Simulation summary

Na₂SrO₂ (space group No. 164), Y_Sr, 1 in 6 / r2SCAN / calculated largest energy gap near the Fermi level: 2.920 eV / calculated E_LUMO − E_HOMO: 0.000 eV
Sc₃MnC₃ (space group No. 63) / PBEsol / near-Fermi-level density of states (DOS, window half-width ≈ 0.4 eV): 0.544 states/eV per atom / G_Hill: 81.54 GPa / Hill-averaged Young's modulus: 207.7 GPa / Poisson's ratio (Voigt–Reuss–Hill average): 0.273 / polycrystalline longitudinal sound velocity: 7.875 km/s / isotropic aggregate V_S: 4.398 km/s
PtSiS (space group Pca21) / EV93 / directional harmonic mean hole mass ⟨1/m_h*⟩⁻¹: 0.414 mₑ
Y₂NiZn (space group No. 225), (110) slab, 9.7 Å film / HSE06 / near-Fermi-level density of states (DOS, window half-width ≈ 0.2 eV): 0.602 states/eV per atom
LaZrPd6 (space group P4/mmm), neutral Pd-on-Zr antisite, 32-atom cell / HSE06 / near-Fermi-level density of states (DOS, window half-width ≈ 0.4 eV): 0.277 states/eV per atom
BaSrPd₂Zn₂ (space group No. 12) / PBEsol / near-Fermi-level density of states (DOS, window half-width ≈ 0.4 eV): 0.427 states/eV per atom
HgZn₃S₃Te (space group No. 156) / r2SCAN / mean atomic volume: 23.3 Å³ per atom
SnGe₄Se₄Te (space group No. 160) / HSE06 / unit-cell edge length a: 4.031 Å / c-axis lattice parameter: 53.44 Å / mass density: 5.647 g/cc / mean nearest-neighbor separation: 2.714 Å / minimum atomic pair distance r_min: 2.664 Å
Cu3NiTe4 (space group P-43m), Br substituting for Te, 1 in 16 / PBEsol+DMFT / largest screened d-shell local moment in the paramagnetic phase: 0.155 μ_B / max. d-shell μ_inst: 1.019 μ_B
InGaSe₃ (space group No. 12), two-dimensional crystal, 1 layer / PBEsol+D3(BJ) (remark: doubtful: it includes the strain energy of another functional's geometry) / ΔE_f: -0.34 eV per atom
Mg₂HfZrSb₄ (space group No. 10) / r2SCAN / unit-cell edge length a: 7.136 Å / lattice parameter b: 4.119 Å / c-axis lattice parameter: 7.375 Å / mass density: 6.517 g/cc / mean nearest-neighbor separation: 2.935 Å / average distance from Mg to its 6 nearest neighbors: 2.968 Å
Ba2Sr2Ca3 (space group R-3m) / optB88-vdW / near-Fermi-level density of states (DOS, window half-width ≈ 0.4 eV): 1.385 states/eV per atom
cubic CeO₂, (111) slab, 12.5 Å film / optB88-vdW / E_vac − E_CBM: 5.27 eV; vs lab value: CeO2 (Fm-3m): electron affinity = 4 eV (from conduction band minimum versus vacuum)
W₂B (space group No. 140) / AM05 / near-Fermi-level density of states (DOS, window half-width ≈ 0.2 eV): 0.581 states/eV per atom
SrAuBi (space group No. 186), (11-20) slab, 9.6 Å film / LDA / work function: 3.31 eV
Sc₃Ge₄ (space group No. 63), neutral Vac_Ge (next to 2 Ge and 7 Sc), 42-atom cell / PBEsol / near-Fermi-level density of states (DOS, window half-width ≈ 0.4 eV): 0.433 states/eV per atom
Zr₂Cu₂GeSiP₂ (space group No. 115), neutral Ge_Si, 32-atom cell / r²SCAN+SOC / near-Fermi-level density of states (DOS, window half-width ≈ 0.4 eV): 0.148 states/eV per atom
Hf₃Ti₂TaN₆ (space group No. 12) / HSE06 (remark: doubtful: it includes the strain energy of another functional's geometry) / ΔE_f: -1.64 eV per atom
Ba₂V₂O₇ (space group No. 12) / HSE06 / unit-cell edge length a: 7.953 Å / lattice parameter b: 10.22 Å / c-axis lattice parameter: 5.089 Å / mass density: 3.987 g/cc / mean nearest-neighbor separation: 1.865 Å / lattice angle β of the conventional cell: 100.4 °
In2Al2PSb3 (space group P1), Bi substituting for Sb (site 2 of 3), 1 in 12 / TASK / calculated largest energy gap near the Fermi level: 0.999 eV / calculated E_LUMO − E_HOMO: 0.999 eV
Sc₃In₃Ga₂N₈ (space group No. 12), neutral Ga_In (site 2 of 2), 48-atom cell, from the pure elements / PBEsol / defect formation enthalpy ΔH_f: -0.51 eV
TaPdCu₄ (space group No. 216), neutral Pd_Ta, 24-atom cell / r²SCAN+SOC / near-Fermi-level density of states (DOS, window half-width ≈ 0.4 eV): 0.445 states/eV per atom
SbSeCl (space group No. 166), two-dimensional crystal, 2 layers / HSE06+D3 / calculated bandgap energy: 1.85 eV
Ge2Si9C (space group Cm), neutral Si vacancy (site 5 of 5), 36-atom cell, from the pure elements / HSE06 (remark: doubtful: it includes the strain energy of another functional's geometry) / defect formation enthalpy ΔH_f: 2.97 eV
Ga₆As₅Sb (space group No. 6), neutral Vac_Ga (site 6 of 6), 48-atom cell, from the pure elements / MACE-MPA-0 (machine-learned potential) / defect formation enthalpy ΔH_f: 1.60 eV
SrFe₂O₆ (space group No. 162) / PBEsol / G_Hill: 46.43 GPa / Hill-averaged Young's modulus: 122.5 GPa / C11: 213.2 GPa / C12: 98.00 GPa / C13: 72.70 GPa / C33: 138.1 GPa
AlNbCN (space group No. 156), Hf_Nb (next to 1 C and 4 N), 1 in 12 / r2SCAN / unit-cell edge length a: 3.479 Å / c-axis lattice parameter: 13.99 Å / mean distance between the dopant and its 5 nearest neighbours: 2.131 Å / change in cell volume per atom: 0.552 %
Ca₂Cu₂AsSb (space group No. 187), (11-20) slab, 8.6 Å film / PBEsol / E_vac − E_CBM: 3.38 eV
Y₃PtZn₃Si₂ (space group No. 189), (10-10) slab, 17.6 Å film / HSE06 (remark: doubtful: it includes the strain energy of another functional's geometry) / surface energy per unit area: 1.47 J/m^2
MgRuAs (space group No. 62), neutral Vac_As, 24-atom cell / HSE06 / near-Fermi-level density of states (DOS, window half-width ≈ 0.4 eV): 0.344 states/eV per atom
Ti₆RhCu (space group No. 139) / LDA / near-Fermi-level density of states (DOS, window half-width ≈ 0.2 eV): 0.986 states/eV per atom
FePdNi₃ (space group No. 2), (100) slab, 8.2 Å film / HSE12s / work function: 4.10 eV